Calculated properties

Sc2RuZn3 in P63/mmc, spin-orbit: if heavy | linear response in r2SCAN | λ$_{ep}$: 0.67
Zr$_3$NiC in #63 | linear response in r2SCAN | λ$_{ep}$: 0.32
LaMg$_4$Pd in #63, spin-orbit: if heavy | linear response in r2SCAN | λ$_{ep}$: 0.50
Sc$_5$N$_4$ in #166 | linear response in r2SCAN | λ$_{ep}$: 0.22
TiAl2 in I41/amd | linear response in r2SCAN | λ$_{ep}$: 0.17
Hf2Zr2N3 in C2/m | linear response in r2SCAN | λ$_{ep}$: 0.51
Nb$_8$Ru in #139 | linear response in PBEsol | λ$_{ep}$: 0.60
LaYIn$_6$ in #123 | linear response in r2SCAN | λ$_{ep}$: 0.51
α-MgPd$_3$ in #139 | linear response in r2SCAN | λ$_{ep}$: 0.36
hexagonal SnPt<sub>2</sub>Tb in P6<sub>3</sub>/mmc | linear response in r2SCAN | λ$_{ep}$: 0.34
Ti$_6$AlGe in #187 | linear response in r2SCAN | λ$_{ep}$: 0.47
Y$_8$InSe$_4$ in #87 | linear response in r2SCAN | λ$_{ep}$: 0.30
TiNb4Mo3 in Pmmm | linear response in r2SCAN | λ$_{ep}$: 0.67
SrNdSi$_4$ in #119 | linear response in r2SCAN | λ$_{ep}$: 0.54
Nb$_7$Mo$_2$ in #71 | linear response in r2SCAN | λ$_{ep}$: 1.17
ZrRh in #63 | linear response in r2SCAN | λ$_{ep}$: 0.25